According to MACE-MPA-0 (machine-learned potential), SrHg2In2 in I4/mmm has a lowest optical phonon at the zone centre (negative if imaginary) of 24.22 cm⁻¹.
At the r2SCAN meta-GGA level, WN2 in P6422 shows an energy of formation of -0.30 eV per atom.
At the r²SCAN+D3(BJ)-ATM+SOC level, AgZnSH in R-3m shows a hole mass (harmonic mean over directions) of 0.552 m_e.
According to r2SCAN meta-GGA, NSi in Pnnm, orthorhombic has a volume of 12.5 Å³ per atom.
According to DFT (PBEsol), rubidium lithium iridium chloride (Rb2LiIrCl6) in I4/m, tetragonal has a calculated band gap of 1.35 eV.
According to r2SCAN meta-GGA, AlGa2NP2 in Cm, monoclinic has a longitudinal speed of sound in a polycrystal of 7.048 km/s, a transverse speed of sound in a polycrystal of 4.080 km/s and an elastic Debye temperature of 526.1 K.
At the r2SCAN meta-GGA level, cadmium indium bismuth telluride (CdInBiTe) in R3m, rhombohedral shows a volume of 37.0 Å³ per atom.
According to HSE06 hybrid DFT, the Mg-Hf-Pd compound MgHfPd2 in Fm-3m, cubic has an energy of formation of -0.82 eV per atom.
At the SevenNet-0 (machine-learned potential) level, Lu2InF7 in Cmmm shows a bulk modulus of 74 GPa.
According to r2SCAN meta-GGA, the Cr-Ru-Ga compound CrRu2Ga in Fm-3m, cubic (lattice fixed to that of CrMn2Ga) (remark: doubtful; without LO-TO splitting) has a top optical phonon of 191 cm⁻¹.
According to r2SCAN meta-GGA, manganese tin selenide (Mn2SnSe4) in Cmmm, orthorhombic (lattice fixed to that of Mn2SnS4) (remark: without LO-TO splitting) has a top optical phonon of 251 cm⁻¹.
According to DFT (PBEsol), strontium silver indium germanide (SrAgIn2Ge) in I4mm, tetragonal has a volume of 24.2 Å³ per atom.
According to DFT (PBEsol), Li2Ga2Se3S in C2 has a bulk modulus of 40 GPa.
According to DFT-LDA, Ga4SnSb2Te in I-42m (at 2 GPa) has a calculated smallest direct gap of 0.360 eV.
At the SevenNet-0 (machine-learned potential) level, BaGe2Sn3 in P6/mmm, hexagonal shows a shear modulus (Hill average) of 8.46 GPa, a Young's modulus (Hill average) of 23.71 GPa, an elastic constant C11 of 47.80 GPa, an elastic constant C12 of 33.03 GPa, an elastic constant C13 of 35.67 GPa and an elastic constant C33 of 63.77 GPa.
According to DFT (PBEsol), barium strontium silver antimonide (BaSr3Ag4Sb4) in C2/m, monoclinic has a lowest optical phonon at the zone centre (negative if imaginary) of 35.77 cm⁻¹.